First-principles data

antifluorite magnesium germanide, indium incorporated on the germanium sublattice, 1 in 8 by HSEsol → calculated energy separation between the highest filled and lowest empty states 0.000 eV
tetragonal YNi2Si2 (I4/mmm), (100) slab, 7.9 Å film by r2SCAN meta-GGA → vacuum work function 4.25 eV
TiSnPtSe6 (Cm), sheet, 1 layer by DFT (PBE) → EA 4.83 eV
NbWSe4 (P-6m2), neutral W vacancy, 24-atom cell, from the pure elements by optB88-vdW (remark: doubtful: it includes the strain energy of another functional's geometry) → formation energy 4.33 eV
tetragonal Sn3Si (I-42d) by vdW-DF-cx → volume 25.1 Å^3/atom
cubic MnCoAlSi (F-43m), (110) slab, 4.0 Å film by DFT (PBE) (remark: doubtful) → near-Fermi-level density of states (DOS, window half-width ≈ 0.2 eV) 1.939 states/eV per atom
rhombohedral Pt2Bi3Sb (R-3) by DFT (PBEsol) → unit-cell edge length a 9.286 angstrom, unit-cell edge length c 11.85 angstrom, density ρ 12.82 g/cm^3, mean nearest-neighbor separation 2.740 angstrom, shortest nearest-neighbor distance 2.729 angstrom
HfZr (R-3m), (10-10) surface, 6.3 Å film by PW91 (remark: doubtful: it includes the strain energy of another functional's geometry) → specific surface energy 1.58 J/m^2
fluorite-type niobium dihydride (Fm-3m), neutral hydrogen vacancy, 48-atom cell, Nb-rich by DFT (PBEsol) (remark: doubtful: it includes the strain energy of another functional's geometry) → formation energy 0.03 eV
triclinic Mg4Ge2SnSiN8 (P1) by optB88-vdW → conduction-band effective mass 0.27 m_0
monoclinic MoCrO5S (Pm), 2D slab, 1 layer by DFT (PBE) (remark: doubtful) → EA 6.51 eV
TlPb (R-3m), (11-20) surface, 8.6 Å film by AM05 → vacuum work function 3.44 eV
monoclinic MgZnI4 (P2/m), 2D slab, 1 layer by r2SCAN+rVV10 → conduction-band effective mass 0.39 m_0
orthorhombic SnGe3 (Pmn21), (100) slab, 4.2 Å film, hydrogen-capped by DFT (PBE) → calculated lowest direct band-gap energy E_dir 2.709 eV
trigonal silver gallium oxide (P3m1) by revPBE → ⟨v_F⟩ 1.287 10⁵ m/s
rhombohedral gadolinia (R-3c) by DFT (PBEsol) → unit-cell edge length a 5.865 angstrom, unit-cell edge length c 15.08 angstrom, density ρ 8.038 g/cm^3, mean nearest-neighbor separation 2.265 angstrom, shortest nearest-neighbor distance 2.265 angstrom [observed: Gd2O3 (cubic, Ia-3): density = 7.41 g/cm³]
tiemannite (mercury selenide), (110) slab, 11.1 Å film by Stillinger-Weber (force field) → specific surface energy 0.53 J/m^2
tetragonal Y2Si3N4O3 (P-421m), (100) slab, 3.8 Å film by DFT (PBEsol) → mean nearest-neighbor separation 1.779 angstrom, height difference between the highest and lowest nuclei in the film 2.252 angstrom, shortest nearest-neighbor distance 1.639 angstrom
monoclinic Sb4SeTe5 (P2/m), 2D slab, 1 layer by r2SCAN+D3(BJ) → ionization potential 5.02 eV
monoclinic CoFe (P21/m), neutral iron antisite on the cobalt site, 32-atom cell by r2SCAN meta-GGA → average outward displacement of the defect's nearest neighbors 0.006 angstrom, maximum displacement of a host atom from its unrelaxed position 0.024 angstrom
chalcopyrite-type zinc germanium phosphide, (110) slab, 7.8 Å film by DFT (PBE) → mean nearest-neighbor separation 2.321 angstrom, height difference between the highest and lowest nuclei in the film 6.502 angstrom, shortest nearest-neighbor distance 2.245 angstrom
monoclinic Mg2ScGa3O8 (Cm), germanium incorporated on the gallium sublattice (site 3 of 3), 1 in 6 by DFT-LDA (remark: doubtful: it includes the strain energy of another functional's geometry) → energy of substitution 2.03 eV
rhombohedral Hg2AsI (R3m) by DFT (PBEsol) → unit-cell edge length a 4.501 angstrom, unit-cell edge length c 22.86 angstrom
O'3-sodium nickel oxide (C2/m), neutral sodium vacancy, 36-atom cell by DFT (PBE) → total spin moment per cell 8 Bohr magnetons, highest spin magnetic moment among all atomic sites 0.719 Bohr magnetons